Computed values

Formula  Symmetry  System  Functional  Remark  Result
hafnium(III) nitride  Fm-3m  aluminum diffusion via vacancies, on N's site, paired with a vacancy of N  r²SCAN  not checked against measurements  solute–vacancy binding energy (positive = attractive) 0.27 eV
freestanding (110)-oriented tetragonal HfO2 (P42/nmc) thin film with a thickness of 6 cation layers  -  indexed on a 3.6 × 3.6 × 5.2 Å cell, with 4 H2O taken up on each face per 26 Å² cell  one-shot HSE06 on r2SCAN+rVV10 orbitals and geometries  this method missed its lab check; some molecules are loosely bound and turn easily; sensitive to the arrangement of H; the k-mesh can miss a band edge  ionisation potential from the bulk valence band maximum averaged over the two faces 7.33 eV